* CaNaAuGeS4 (space group C2): DFT (PBEsol) hole mass (harmonic mean over directions) 0.891 m_e
* ordered Ga$_{0.5}$Al$_{0.5}$P$_{0.5}$As$_{0.5}$ (space group #156), +3% (0001) biaxial strain, out-of-plane dimension fixed: BEEF-vdW hole mass (harmonic mean over directions) 0.148 m_e, energy relative to the unstrained cell 20.74 meV/atom, mean in-plane stress, positive in tension 4.739 GPa
* higher manganese silicide Mn$_{4}$Si$_{7}$, ε_[001] = -1.6%, uniaxial: HSE06 hybrid DFT (remark: doubtful) hole mass (harmonic mean over directions) 1.871 m_e
* Na2InGaTe4 (space group Amm2): LMBJ (remark: doubtful) hole mass (harmonic mean over directions) 1.227 m_e
* C6H14N2Te10 (space group P-1), -0.8% uniaxial strain along [100]: rVV10 hole mass (harmonic mean over directions) 0.780 m_e, energy relative to the unstrained cell 0.071 meV/atom, uniaxial stress, positive in tension -0.139 GPa
* CCl$_{3}$F$_{3}$Ge (space group #12): r2SCAN+D3(BJ) (remark: doubtful) hole mass (harmonic mean over directions) 4.575 m_e
* SnC$_{2}$O$_{4}$ (stannous oxalate) (space group #15): r2SCAN+rVV10 (remark: doubtful) hole mass (harmonic mean over directions) 1.608 m_e
* Ga$_{2}$Al$_{2}$B$_{3}$N$_{7}$ (space group #44): r2SCAN+rVV10 hole mass (harmonic mean over directions) 0.821 m_e
* YAB (YAl$_{3}$B$_{4}$O$_{12}$), at a pressure of 4 GPa: HLE17 (remark: doubtful) hole mass (harmonic mean over directions) 8.474 m_e
* CdLi2SiTe4 (space group I-42m): AM05 (remark: doubtful) hole mass (harmonic mean over directions) 0.972 m_e
* La$_{2}$PbI$_{2}$ (space group #166), +1% (001) biaxial strain: r2SCAN+rVV10 hole mass (harmonic mean over directions) 0.625 m_e, energy relative to the unstrained cell 1.369 meV/atom, mean in-plane stress, positive in tension 0.552 GPa
* C$_{3}$Cl$_{3}$N$_{3}$ (space group #15): rVV10 (remark: doubtful) hole mass (harmonic mean over directions) 1.619 m_e
* SnGe3Se3Te (space group Pm), -1.2% biaxial strain in the (001) plane: rev-vdW-DF2 (remark: doubtful: the gap is so narrow that the bands may be inverted) hole mass (harmonic mean over directions) 0.323 m_e
* AlBN$_{2}$ (space group #25), at a pressure of 4 GPa: revTPSS hole mass (harmonic mean over directions) 1.180 m_e
* Mg2Pb3S3Se2 (space group Imm2), +2% biaxial strain in the (001) plane: DFT (PBEsol) hole mass (harmonic mean over directions) 0.273 m_e, energy relative to the unstrained cell 6.263 meV/atom, mean in-plane stress, positive in tension 2.101 GPa
* C7H3F2As (space group P21/m), at 4 GPa: rVV10 (remark: doubtful: the cell isn't fully relaxed) hole mass (harmonic mean over directions) 1.891 m_e
* BaLa2MgS5 (space group I4/mcm), -1% uniaxial strain along [110]: r2SCAN meta-GGA hole mass (harmonic mean over directions) 0.754 m_e, energy relative to the unstrained cell 0.737 meV/atom, uniaxial stress, positive in tension -0.908 GPa
* SrHOF (space group #186): r2SCAN meta-GGA (remark: doubtful) hole mass (harmonic mean over directions) 6.948 m_e
* ordered Sn$_{0.5}$Ge$_{0.5}$O$_{2}$ (space group #65), +2.4% (100) biaxial strain, out-of-plane dimension fixed: r2SCAN meta-GGA hole mass (harmonic mean over directions) 1.470 m_e, energy relative to the unstrained cell 20.11 meV/atom, mean in-plane stress, positive in tension 12.45 GPa
* Na$_{2}$SnBr$_{4}$ (space group #65): HSE06 hybrid DFT (remark: doubtful) hole mass (harmonic mean over directions) 1.321 m_e
* C5FeO5 (space group C2/c), at 6 GPa: SOGGA (remark: doubtful) hole mass (harmonic mean over directions) 3.143 m_e
* BiInK2I6 (space group R3): r2SCAN meta-GGA hole mass (harmonic mean over directions) 0.235 m_e
* W3MoO12 (space group I4mm), at 6 GPa: HSE06 hybrid DFT (remark: doubtful) hole mass (harmonic mean over directions) 1.506 m_e
* Ca$_{2}$GeSe$_{4}$ (space group #11): r2SCAN meta-GGA hole mass (harmonic mean over directions) 0.512 m_e
* In$_{3}$ScO$_{6}$ (space group #148): r2SCAN meta-GGA hole mass (harmonic mean over directions) 2.129 m_e, shear modulus (Hill average) 64.37 GPa, Young's modulus (Hill average) 171.2 GPa, elastic constant C11 267.1 GPa, elastic constant C12 122.1 GPa
* RbCl$_{2}$ (space group #139), -1.5% (110) biaxial strain: DFT (PBEsol) hole mass (harmonic mean over directions) 1.103 m_e, energy relative to the unstrained cell 1.313 meV/atom, mean in-plane stress, positive in tension -0.430 GPa
* InAl$_{5}$N$_{6}$ (space group #156), -2% (0001) biaxial strain: GLLB-SC (remark: doubtful: the differences between the cells may be largely numerical noise or rounding) hole mass (harmonic mean over directions) 0.893 m_e
* Ga4AlAs2Sb3 (space group Imm2): r2SCAN meta-GGA hole mass (harmonic mean over directions) 0.092 m_e
* AuCl3 (space group P21/c), -0.5% biaxial strain in the (001) plane: r2SCAN+D3(BJ) (remark: doubtful) hole mass (harmonic mean over directions) 1.846 m_e
* Cs$_{2}$UO$_{2}$Cl$_{4}$ (cesium uranyl tetrachloride) (space group #12): r2SCAN meta-GGA (remark: doubtful) hole mass (harmonic mean over directions) 6.435 m_e
* C$_{4}$H$_{8}$N$_{2}$O$_{2}$Se (space group #2), -0.5% (010) biaxial strain: PBEsol+D3(BJ) (remark: doubtful) hole mass (harmonic mean over directions) 3.772 m_e
* anti-K2NiF4-type Ca$_{4}$Bi$_{2}$O, +4.5% (100) biaxial strain: DFT (PBEsol) hole mass (harmonic mean over directions) 0.157 m_e, energy relative to the unstrained cell 29.75 meV/atom, mean in-plane stress, positive in tension 3.886 GPa